Simulation summary

crystal  space group  system  method  remark  result
IrMoO5  Pmma  -  HSE06 hybrid DFT  -  density of states within about 0.4 eV of the Fermi energy 0.225 states/eV per atom
TiSn3S4Te4  C2  (100)-plane biaxial strain: -0.75%  r2SCAN meta-GGA  -  mean atomic volume 28 Å³ per atom
Ti3FeO6  Cmc21  -  LAK  doubtful  magnetization M 0.2 Bohr magnetons per atom
TaRuNiSi3  R3m  -  GGA-PBEsol  -  formation energy -0.4 eV per atom
AgYS2  R3m  -  HSEsol  -  computed smallest direct gap 3.197 eV; hole effective mass mh* harmonically averaged over directions 0.543 m_e; median optical excitation energy 6.394 eV
HfTi2PdNi3P4  Pm  +2% biaxial strain in the (001) plane  HSE06 hybrid DFT  -  mean atomic volume 14 Å³ per atom
Sr2Si3  Cmcm  -  r2SCAN meta-GGA  -  mean atomic volume 25 Å³ per atom
NbMoSi2C4  P3m1  -  MACE-MPA-0 (machine-learned potential)  -  frequency of the lowest Γ-point optical mode (negative values denote imaginary frequencies) 75.14 cm⁻¹
Zn6Hg2S6TeSe  Imm2  (001)-plane biaxial strain: -1.6%  PET-OMat-S (machine-learned potential)  -  strain energy Es 2.623 meV atom⁻¹; mean in-plane stress σ∥ (positive = tensile) -1.132 GPa
C4H8N2O4  C2/m  at 6 GPa  MN12-SX  -  computed smallest direct gap 4.750 eV
Fe2Pd3Pt2Ni  Amm2  [010] axis strained by -4.5%, remaining dimensions unchanged  r2SCAN meta-GGA  -  magnetization M 1.0 Bohr magnetons per atom
CaYSe2  R-3m  -  GGA-PBEsol  -  Debye temperature from elastic wave velocities 331.2 K